First-principles data

Crystal	Symmetry	Theory	Result
Zn2GeSiAs4	#82	r2SCAN	n-type DOS effective mass 0.32 mₑ; N_c at 300 K 4.5e+18 cm^-3; splitting between the lowest and second-lowest conduction bands 0.43 eV; hole mass 0.36 mₑ; m_dh* 0.53 mₑ; N_v at 300 K 9.6e+18 cm^-3
GaTi2Zr	#10	r2SCAN	d_NN(Ti–Ga) 2.72 Å; minimum Ti–Ti interatomic distance 2.76 Å; d_NN(Zr–Ga) 2.90 Å
Cu(H2PO2)2	P21/c	r2SCAN+rVV10	stiffness matrix element C11 36.9 GPa; stiffness matrix element C12 15.2 GPa; stiffness matrix element C13 12.6 GPa; stiffness matrix element C22 38.3 GPa; stiffness matrix element C23 11.7 GPa; stiffness matrix element C33 53.6 GPa
CaFeTi(PO4)3	R3c	r2SCAN+U	average Bader volume of Ca 13.2 Å³; average Bader volume of Fe 7.3 Å³; average Bader volume of Ti 6.9 Å³; average Bader volume of P 2.8 Å³; average Bader volume of O 16.0 Å³
GaNaSiS4	#63	r2SCAN	n-type DOS effective mass 0.56 mₑ; N_c at 300 K 1e+19 cm^-3; splitting between the lowest and second-lowest conduction bands 0.37 eV; hole mass 1.4 mₑ; m_dh* 4.2 mₑ; N_v at 300 K 2.2e+20 cm^-3
Ti2Ni-type CoHf2	-	r2SCAN	shear modulus G 55.7 GPa; Young's modulus E 148 GPa; Poisson ratio (ν) 0.33; ρ 12.9 g/cc; inverse volume compressibility 142 GPa; elastic anisotropy index Aᵁ 0.00
Zn3Au3Ti2	#160	r2SCAN	density of states at the Fermi energy 0.30 per eV per atom
Ga12RuLa2	#125	r2SCAN	volume 19.6 Å^3/atom